Calculated properties

According to DFT (PBEsol), Mn₂Cd₅Ga (Pbam) (using the Mn₂Zn₅Ga cell parameters) has a B0 of 304 GPa.
According to DFT (LDA), NbW₃S₃Se₅ (P3m1) has a near-Fermi-level density of states (DOS, window half-width ≈ 0.4 eV) of 0.257 states/eV per atom.
According to PET-OMat-S+D3(BJ) (machine-learned potential), InAlTeSe2 (Cm) has a ΔHf of -0.52 eV per atom.
According to rev-vdW-DF2, NdS₃ (Cmcm) has a near-Fermi-level density of states (DOS, window half-width ≈ 0.2 eV) of 0.671 states/eV per atom, a spin polarization near EF of 73.56 % and a largest atomic spin magnetic moment of 2.807 μ_B.
At the DFT (PBEsol) level, FePt₆Ni (P4/mmm) ((001) in-plane biaxial strain of -1%) shows a lattice constant a of 3.802 Å, a unit cell dimension c of 7.742 Å, a calculated density of 19.07 g/cc, a mean distance to the closest neighbouring atom of 2.688 Å, a shortest bond length from Fe to its first coordination sphere of 2.688 Å and a first-shell Fe bond distance (max.) of 2.710 Å.
At the DFT (PBEsol) level, Gd₂CN₂O₂ (P3̄m1) shows a mean atomic volume of 14.2 Å³ per atom.
At the HSE06+D3(BJ) level, V₂Pt₂S₆TeSe (P1) (ferromagnetic) shows a net magnetic moment μ of 0.17 μB per atom.
At the DFT (r2SCAN) level, EuNiPb3 (I4mm) shows a near-Fermi-level density of states (DOS, window half-width ≈ 0.2 eV) of 0.463 states/eV per atom, a spin polarization near EF of 20.41 % and a largest atomic spin magnetic moment of 6.559 μ_B.
At the DFT (PBEsol) level, yttrium ruthenate (Y₂Ru₂O₇) (Fd3̄m) (uniaxial strain ∥ [001]: -0.5%) (remark: doubtful) shows a ΔE vs. the undeformed cell of 0.228 meV per atom and a uniaxial stress σ (positive in tension) of -1.165 GPa.
According to DFT (r2SCAN), Pt₃Ni₂CuAl₆ (Cmmm) has a ΔHf of -0.78 eV per atom.
At the DFT (r2SCAN) level, Cu₄Hg₂SnGeSe₈ (Amm2) (+1.5% [010]/[100] shear strain) (remark: doubtful: the differences between the cells may be largely numerical noise or rounding) shows a shortest bond length from Se to its first coordination sphere of 2.409 Å.
At the MACE-MPA-0 (machine-learned potential) level, Nb4Ag (Fmmm) (remark: without LO-TO splitting) shows a highest-frequency Γ mode without LO–TO splitting of 186 1/cm.
At the DFT (PBEsol) level, Zr₂WTi₂C₅ (R3m) (uniaxial strain ∥ [0001]: +2%) shows a near-Fermi-level density of states (DOS, window half-width ≈ 0.2 eV) of 0.238 states/eV per atom, a ΔE vs. the undeformed cell of 5.636 meV per atom and a uniaxial stress σ (positive in tension) of 8.317 GPa.
At the AM05 level, La₃FeAl₂O₉ (Cmmm) (uniaxial strain ∥ [010]: -0.8%) shows a net magnetic moment μ of 0.28 μB per atom.
According to DFT (r2SCAN), Mo₃Ir₂NiSi₃ (P3m1) has a ΔHf of -0.01 eV per atom.
At the DFT (PBEsol) level, ScTi₄Tl₅ (P4/mmm) (remark: doubtful) shows a near-Fermi-level density of states (DOS, window half-width ≈ 0.2 eV) of 0.814 states/eV per atom.
At the DFT (r2SCAN) level, CaTiSeO6 (P-31c) shows a calculated density of 4.027 g/cc, a mean distance to the closest neighbouring atom of 1.885 Å, a lattice constant a of 5.010 Å and a unit cell dimension c of 9.974 Å.
At the DFT (PBEsol) level, CrAu₃ (I4/mmm) shows a ΔHf of 0.05 eV per atom.
At the DFT (r2SCAN) level, Pt₅SnSb (P4/mmm) (at 3 GPa) shows a volume strain εV of -1.454 %.
At the WC level, CsCl-type LaIn (Pm-3m) shows a mean atomic volume of 29.5 Å³ per atom.
At the DFT (PBEsol) level, Ag₂CdSiSe₄ (I4̄2m) (remark: without LO-TO splitting) shows a highest-frequency Γ mode without LO–TO splitting of 400 1/cm.
According to hybrid DFT (HSE06), TlSbF₈ (Amm2) has a strong-absorption edge at α = 10 × 10⁴ cm⁻¹ of 5.500 eV, an optical reflectance for 589 nm light of 4.374 %, an index of refraction at 589 nm of 1.529, an optical extinction coefficient at a wavelength of 589 nm of 0.000, an index of refraction at 193 nm of 1.658 and an optical extinction coefficient at a wavelength of 193 nm of 0.382.
According to r2SCAN+SOC, HfZrTaNbSn2 (C2) has a near-Fermi-level density of states (DOS, window half-width ≈ 0.4 eV) of 0.522 states/eV per atom.
At the hybrid DFT (HSE06) level, B₂SbAs (Cm) (Cm-type order, 50% pairs of dissimilar atoms) shows a ΔHf of 0.16 eV per atom.